Computed values

MEAM (force field) predicts that D0c Pt3Al (remark: doubtful) has a volume of 14 Å3/atom.
rVV10 gives TiMoS4 (P-1) a volume of 19 Å3/atom.